DFT results

(-111)-oriented monoclinic HfO2 after surface hydroxylation (2.3 × 10¹⁴ terminal and 2.3 × 10¹⁴ bridging OH groups/cm²), Hf atom (in C9H16HfN2; bonded to 2 N and 6 C, and to 2 O of the surface) of the adsorbed product of the step O-Hf(C5H5)(NMe2)2* + O → O-Hf(C5H5)(NMe2)(NMeCH2)* + OH (earlier: HfCp(NMe2)3 binds at O-H and loses NMe2 as HNMe2), coverage 0.76 per nm²; r²SCAN ΔSCF on r²SCAN+rVV10 geometries (remark: not checked against measurements; the product may have lower forms; less sure for a transition metal in a compound); core-level Hf 4f7/2 binding-energy shift (relative to Hf bonded to 3 N and 5 C in gaseous HfCp(NMe2)3) 0.49 eV; initial-state part of the Hf 4f7/2 shift (relative to Hf bonded to 3 N and 5 C in gaseous HfCp(NMe2)3) 1.50 eV; final-state (screening) part of the Hf 4f7/2 shift (relative to Hf bonded to 3 N and 5 C in gaseous HfCp(NMe2)3) -1.01 eV